| compound | case | theory | volumetric change [%] |
|---|---|---|---|
| tetragonal PbTiO3 | at 16 gigapascals | GGA-PBE | -17.40 |